Calculated properties

| compound | symmetry | case | theory | remark | result |
|---|---|---|---|---|---|
| BaBi2PdRh | P-1, no. 2 | Sb-for-Bi substitution (5-fold site), 1/12 substitution | WC | - | mean density of states in a window of roughly ±0.4 eV centred on EF 0.609 states/eV per atom |
| AuCu9Pt2 | P4/mmm, no. 123 | neutral Cu vacancy (site 2 of 4), 48-atom simulation cell | PBEsol | - | mean density of states in a window of roughly ±0.4 eV centred on EF 0.375 states/eV per atom |
| Ga6NbTi | P4/mmm, no. 123 | Si-for-Ga substitution (next to 8 Ga and 4 Nb), 1/24 substitution | HSE06 | - | mean density of states in a window of roughly ±0.4 eV centred on EF 0.186 states/eV per atom |
| CoHfIn5 | P4/mmm, no. 123 | neutral In vacancy (11-fold site), 28-atom simulation cell | HSE06 | - | mean density of states in a window of roughly ±0.4 eV centred on EF 0.331 states/eV per atom |
| FeSe2Ti3Zr3 | P31m, no. 157 | - | PBEsol | - | mean density of states in a window of roughly ±0.4 eV centred on EF 0.805 states/eV per atom |
| Ca2Ga3HfPt4 | P-4m2, no. 115 | neutral Hf antisite on the Pt site (site 1 of 3), 30-atom simulation cell | r²SCAN | - | mean density of states in a window of roughly ±0.4 eV centred on EF 0.523 states/eV per atom |
| AlAsIn3N3 | P3m1, no. 156 | Sn-for-As substitution, 1/4 substitution | HSE06 | - | mean density of states in a window of roughly ±0.4 eV centred on EF 0.101 states/eV per atom |
| Ni2PdRh2 | Immm, no. 71 | - | r2SCAN+rVV10 | - | mean density of states in a window of roughly ±0.4 eV centred on EF 1.253 states/eV per atom; spin polarization near EF -27.85 %; maximum spin magnetic moment on a single atom 0.967 μB |
| CoCu2Ni | P-6m2, no. 187 | Zn-for-Cu substitution (next to 6 Cu and 6 Ni), dopant: Zn, 25% | PBEsol | - | mean density of states in a window of roughly ±0.4 eV centred on EF 0.924 states/eV per atom; spin polarization near EF -36.96 %; total spin moment ms of the cell 2.938 μB; maximum spin magnetic moment on a single atom 1.594 μB |
| Ta3CN2 | P-6m2 | - | HISS | - | mean density of states in a window of roughly ±0.4 eV centred on EF 0.279 states/eV per atom |
| GeNi3Pd3Si2 | P31m, no. 157 | - | r²SCAN | - | mean density of states in a window of roughly ±0.4 eV centred on EF 0.263 states/eV per atom |
| In3Ga3As2Sb4 | C222 | - | LDA | - | mean density of states in a window of roughly ±0.4 eV centred on EF 0.414 states/eV per atom |
| AgC16Ti15 | Im-3m, no. 229 | - | HSEsol | - | mean density of states in a window of roughly ±0.4 eV centred on EF 0.138 states/eV per atom |
| Al8CuPtRh2 | C222, no. 21 | neutral Al antisite on the Cu site, 48-atom simulation cell | r2SCAN+rVV10 | - | mean density of states in a window of roughly ±0.4 eV centred on EF 0.385 states/eV per atom |
| Ti3Nb2C4 | C2/m | Si substituting for C (next to 1 Nb and 5 Ti), 1 in 12 | HISS | - | mean density of states in a window of roughly ±0.4 eV centred on EF 0.277 states/eV per atom |
| GaPd5Y | P4/mmm, no. 123 | Sn-for-Ga substitution, 1/4 substitution | LDA (VWN) | - | mean density of states in a window of roughly ±0.4 eV centred on EF 0.400 states/eV per atom |
| AlCTi2 MAX phase | P6_3/mmc, no. 194 | - | HSEsol | - | mean density of states in a window of roughly ±0.4 eV centred on EF 0.251 states/eV per atom |
| Al2CuIr | Fm-3m, no. 225 | neutral Cu antisite on the Al site, 32-atom simulation cell | PBEsol | - | mean density of states in a window of roughly ±0.4 eV centred on EF 0.360 states/eV per atom |
| Fe5GeMn6 | Cmmm, no. 65 | - | r²SCAN | - | mean density of states in a window of roughly ±0.4 eV centred on EF 0.825 states/eV per atom; spin polarization near EF 58.72 %; maximum spin magnetic moment on a single atom 2.611 μB |
| FeGaGe | Fddd, no. 70 | - | r²SCAN | - | mean density of states in a window of roughly ±0.4 eV centred on EF 0.423 states/eV per atom; spin polarization near EF -14.18 %; maximum spin magnetic moment on a single atom 1.805 μB |
| B2Fe5Hf | Immm, no. 71 | Mn-for-Fe substitution (9-fold site), 1/15 substitution | r2SCAN+rVV10 | - | mean density of states in a window of roughly ±0.4 eV centred on EF 0.394 states/eV per atom; spin polarization near EF 2.49 %; total spin moment ms of the cell 32.16 μB; maximum spin magnetic moment on a single atom 2.426 μB |
| Ni5Pd2Pt | Pmm2, no. 25 | - | r2SCAN+rVV10 | doubtful: the cells may be in different spin or electronic states, so their differences needn't come from the stated change | mean density of states in a window of roughly ±0.4 eV centred on EF 1.131 states/eV per atom; spin polarization near EF -72.06 % |
| Ti3TaGe2Si6 | C222 | neutral Si vacancy (14-fold site), 24-atom cell | SCAN+rVV10 | - | mean density of states in a window of roughly ±0.4 eV centred on EF 0.422 states/eV per atom |
| B4Pd5Pt | C2, no. 5 | - | HSE06 | - | mean density of states in a window of roughly ±0.4 eV centred on EF 0.109 states/eV per atom; excess enthalpy over a mechanical mixture of R-3c Pt3B2 and R-3c Pd3B2 -12.85 meV/atom |
| Cu8Rh | I4/mmm, no. 139 | Li-for-Cu substitution (next to 10 Cu and 2 Rh), 1/24 substitution | r2SCAN+SOC | - | mean density of states in a window of roughly ±0.4 eV centred on EF 0.427 states/eV per atom |
| CoAl6Ge2 | P31m | neutral Ge vacancy, 27-atom cell | PBEsol | - | mean density of states in a window of roughly ±0.4 eV centred on EF 0.328 states/eV per atom |
| Ba2CuGa7 | P4mm, no. 99 | neutral Ga vacancy (site 3 of 5), 30-atom simulation cell | WC | - | mean density of states in a window of roughly ±0.4 eV centred on EF 0.407 states/eV per atom |
| Co2CuNi | I-4m2, no. 119 | neutral Co vacancy (site 2 of 2), 32-atom simulation cell | PBEsol | - | mean density of states in a window of roughly ±0.4 eV centred on EF 1.187 states/eV per atom; spin polarization near EF -68.42 %; total spin moment ms of the cell 29.56 μB; maximum spin magnetic moment on a single atom 1.782 μB |
| Cu5NiPt2 | P-4m2, no. 115 | Mn-for-Cu substitution (site 3 of 6), dopant: Mn, 10% | HSE06 | - | mean density of states in a window of roughly ±0.4 eV centred on EF 0.245 states/eV per atom; spin polarization near EF -12.18 %; total spin moment ms of the cell 6.905 μB; maximum spin magnetic moment on a single atom 4.374 μB |
| Nb6PtV | I4/mmm, no. 139 | - | HSE06 | - | mean density of states in a window of roughly ±0.4 eV centred on EF 0.684 states/eV per atom |
| Au2Ba5Rh | Pbam, no. 55 | neutral Rh vacancy, 32-atom simulation cell | r²SCAN | - | mean density of states in a window of roughly ±0.4 eV centred on EF 0.768 states/eV per atom |
| PtTiZr4 | Amm2, no. 38 | - | r²SCAN | - | mean density of states in a window of roughly ±0.4 eV centred on EF 1.107 states/eV per atom; excess enthalpy over a mechanical mixture of Cmmm Ti5Pt and Cmmm Zr5Pt 20.55 meV/atom |